Crystal; Case; Method; Remark; Result
Mo(110) surface reaction step MoO2Br2(s) + AlH3(s) → AlH3Br(s) + MoO2Br(s), with (s) denoting an adsorbed surface species; -; harmonic transition-state theory on optB88-vdW//rev-vdW-DF2; "the same calculation in rev-vdW-DF2 missed its lab check on barriers; a bond is so stretched that an adsorbate may be little more than its pieces; the path may rise further; only an estimate, as no saddle converged"; log10(k_rev/s⁻¹) at 300 °C, per site at unit coverages 5.6
reaction Ru(C6H6)(tmm)* → Ru(C6H6)* + tmm* on Ru(0001); tmm: trimethylenemethane; harmonic transition-state theory on RPBE//rev-vdW-DF2; "the path may rise further; only an estimate, as no saddle converged"; "log10(k_rev/s⁻¹) at 300 °C, per site at unit coverages -30.3; log10 of the reactive sticking probability at 300 °C -26.6"